Simulation summary

r2SCAN+rVV10 run on bilayer of HfSSe (S-Hf-Se from the bottom) on HfSSe (Se-Hf-S from the bottom) in AcB BaC stacking, sites lettered from the bottom, anions in capitals (remark: not checked against measurements) finished: ΔE relative to AcB CbA stacking = 54.32 meV per unit cell, interlayer distance between facing atomic planes = 3.604 Å